DFT results

Compound & Symmetry & Case & Method & Remark & Hole effective mass mh* harmonically averaged over directions [m0] \\
\hline
magnesium aluminum oxide Mg3Al2O6 & No. 160 & -1.6% isotropic strain within the (0001) plane & PBEsol & doubtful & 4.213 \\